DFT results

## PtPd<sub>3</sub>Se<sub>4</sub>S<sub>4</sub> (space group P-1)
GGA-PBEsol results
average distance from Pt to its 4 nearest neighbors: 2.371 Å

## AlCuNi (space group P3m1)
GGA-PBEsol results
density of electronic states g(E) within roughly 0.2 eV on either side of the Fermi level: 0.457 states/eV per atom